{"compound": "interstitial O near the interface of amorphous Al2O3 on bixbyite In2O3(001)", "system": "2.7 Å into the amorphous Al2O3 from interface 2, bonded to 1 Al + 1 In + 1 O at charge +2, bonded to 3 Al at charge -2", "method": "TASK", "remark": "one site in one model; shallow levels aren't counted; the defect moves or rebonds away from this site; its depth differs with its charge", "q_stable (E_F = E_VBM of bixbyite In2O3) [e]": 2, "net charge of the most stable defect state when E_F coincides with E_C of bixbyite In2O3 [e]": -2}